Computed values

At the r2SCAN+U level, rhombohedral GaInMn₂O₆ [R3, rhombohedral] shows an energy separation between the spin-up and spin-down valence band maxima of 1.88 eV and an energy separation between the spin-up and spin-down conduction band minima of 1.24 eV.